Simulation summary

| Crystal | Space group | Theory | Result |
|---|---|---|---|
| AgPSe3F6 | C2/m | r2SCAN+rVV10 | number of electrons in occupied 2p states per F atom 5.6; occupied F 2p band centre relative to the VBM -5.27 eV |
| NiPtNbO6 | P42nm | r2SCAN+U | number of electrons in occupied 3d states per Ni atom 8.1; occupied Ni 3d band center relative to the Fermi level -2.92 eV; number of electrons in occupied 5d states per Pt atom 7.3; occupied Pt 5d band center relative to the Fermi level -4.38 eV; number of electrons in occupied 4d states per Nb atom 2.5; occupied Nb 4d band center relative to the Fermi level -4.35 eV |